First-principles data

strontium iron selenide (SrFe$_2$Se$_4$) [I4/m, tetragonal]
functional: PBEsol+DMFT
calculated band gap: 0.00 eV

ordered CsMg$_{0.5}$Cd$_{0.5}$Sb$_{0.25}$As$_{0.75}$ [Fmm2, orthorhombic]
functional: HSE06
calculated band gap: 1.14 eV